DFT results

Formula & Case & Theory & Remark & Wavenumber of the stiffest harmonic H mode [cm^-1] & Bader charge on H [e] \\
\hline
O vacancy filled by one H in amorphous Ga2O3 & charge state +1, H bonded to Ga (1.57 Å), closest O 2.44 Å away from H & DFT-r2SCAN & a learned potential made the glass; this method's wavenumbers just missed their lab check & 1898 & -0.46 \\